Crystal & Case & Theory & Remark & Result \\
\hline
amorphous In-Ga-Zn-O (In:Ga:Zn = 1:3:2) & metal with a share of the trapped electrons at an O vacancy holding one H (charge -1; with two electrons trapped on metals) & HSE06 ΔSCF on r2SCAN geometries & not checked against measurements; a learned potential made the glass; some sites may ionize in a larger cell; some sites include a lasting rearrangement of the glass; most sites are probably less stable than at charge +1 & 1σ spread of the In 3d core-level binding-energy shift over 13 sites where that atom is In 0.31 eV; 1σ spread of the Zn 2p core-level binding-energy shift over 11 sites where that atom is Zn 0.47 eV \\
amorphous In-Ga-Zn-O (In:Ga:Zn = 2:1:1) & nearest metal to an H on metal at interstitial H (charge -1) & LAK ΔSCF on r2SCAN geometries & not checked against measurements; a learned potential made the glass; some sites aren't minima in HSE06; some sites include a lasting rearrangement of the glass; most sites probably have a lower form & 1σ spread of the In 3d core-level binding-energy shift over 14 sites where that atom is In 0.24 eV \\